First-principles data

* a-InGaZnO4 model prepared by cooling at 3 K/ps, O atom (bonded to 1 In, 2 Ga and 1 Zn; 3.70 Å from the defect) at an O vacancy (charge +2; the missing O was bonded to 3 In; nearest metals In at 1.9 Å, In at 2.3 Å, In at 2.3 Å, Ga at 3.0 Å and Ga at 3.5 Å): r²SCAN (remark: such values missed their lab check; a learned potential made the glass) ¹⁷O quadrupole coupling constant (C_Q) -1.65 MHz, electric field gradient asymmetry parameter 0.42